Computed values

We ran RPBE on rescaled r²SCAN geometries on an unsupported Ø 1.58 nm nanowire with [2-1-10] axial orientation, made of hexagonal molybdenum phosphide (space group P-6m2) (longitudinal transport at 300 K, one 44-atom Mo22P22 unit per period) (remark: not checked against measurements; functionals differ widely on its moments; the k-mesh may miscount a channel) and found that its ballistic conductance is 10.8 G₀, its ballistic conductance normalised to cross-sectional area is 0.423 ×10¹⁵ S/m², its ballistic G/A as a fraction of the bulk value is 0.700, its (σ/τ)/(σ/τ)_bulk at equal constant τ is 0.327 and its majority-spin ballistic conductance fraction G_maj/(G_maj + G_min) is 53 %.

When the gas-phase reaction [GaCl2Br]2 → 2 GaCl2Br is calculated with PBE0-D3(BJ), the ΔH_diss at 298 K is 93.9 kJ mol⁻¹ and the ΔS_rxn at 298 K and 1 bar is 182 J/(mol K).